DFT results

compound	system	method	remark	vacuum work function [eV]
WTiSeS3	2D sheet	HSE06	doubtful	6.11
H2CoO2	2D sheet, FM configuration	rev-vdW-DF2+SOC	-	2.17
TiCl3	2D sheet, uniaxial strain ε_xx = +4%, x ∥ shortest lattice vector	WC	-	5.09
HfZrTaS6	2D sheet, ε_biax = +2.4% in plane	AM05	doubtful	5.27
NbS2	2D sheet, +2% in-plane uniaxial strain perpendicular to the shortest lattice vector	WC	-	5.29
ordered NbS1.5Te0.5	2D sheet, uniaxial strain ε_xx = +1.6%, x ∥ shortest lattice vector	LDA	doubtful	5.94
TaMoS2Se2	2D sheet	rev-vdW-DF2	doubtful	6.01
NpSO5	2D sheet, ε_biax = +2.4% in plane	PBEsol	doubtful	6.43
TaS2	2D sheet, +1.2% in-plane uniaxial strain perpendicular to the shortest lattice vector	r2SCAN	-	6.07
MoReSe4	2D sheet, uniaxial strain ε_xx = -0.5%, x ∥ shortest lattice vector	r2SCAN	-	4.45
HfSnTeS3	2D sheet	HSE06	doubtful	5.64
Ga2Sb2STe5	sheet	LDA	doubtful	4.79
MoReS4	sheet	PBEsol	-	4.49
ZrSnSe4	sheet, -1% biaxial strain in its plane	r2SCAN	-	6.11
NbWTe4	2D sheet, uniaxial strain of +2% in the sheet plane, transverse to the shortest primitive vector, no Poisson relaxation	WC	-	5.04
TaWS2Se2	2D sheet	PBEsol	doubtful	5.75
ordered GeS1.5Te0.5	2D sheet	r²SCAN+rVV10	-	5.37
ordered ZrSe0.75Te1.25	2D sheet	LDA	-	5.13
GeSeTe	sheet, +1% biaxial strain in its plane	PBEsol	doubtful	5.20
FeCoPI	sheet, +3% biaxial strain in its plane	PBEsol	doubtful	3.17
WReSeS3	2D sheet, uniaxial strain ε_xx = +2%, x ∥ shortest lattice vector	TASK	doubtful	3.87
GeGa2Se4	2D sheet	TASK	doubtful	5.06
LiC12	sheet	r²SCAN+rVV10	-	3.31
NbMoS4	2D sheet, ε_biax = +1% in plane	r2SCAN	-	6.20
WMo2ReS8	2D sheet, uniaxial strain ε_xx = +1%, x ∥ shortest lattice vector	r²SCAN+rVV10	-	4.27
OsReO6	2D sheet, ε_biax = +0.8% in plane	r2SCAN	doubtful	6.09
MoTe2	2D sheet, ε_biax = +3.2% in plane	mBEEF	-	5.07
WSeTe	2D sheet	r2SCAN	-	4.53
ordered ReSSe0.5Te0.5	2D sheet, at the lattice parameters of W2S2SeTe	r2SCAN	doubtful	4.89